Computed values

Compound	Symmetry	Method	Conductivity mass with 10²¹ holes per cm³ at 600 K [mₑ]	Seebeck coefficient with 10²¹ holes per cm³ at 600 K from the bands alone [μV/K]	Ratio of the best axis's peak power factor with electrons at 600 K to the worst axis's at that doping	Ratio of the best axis's peak power factor with holes at 600 K to the worst axis's at that doping	Complexity factor with 10²¹ electrons per cm³ at 600 K	Complexity factor with 10²¹ holes per cm³ at 600 K
pyrite-type PtP$_{2}$	Pa-3	Boltzmann transport at a constant relaxation time (r2SCAN's bands fitted to HSE06's, with spin-orbit coupling)	0.31	79	1.0	1.0	4.8	9.3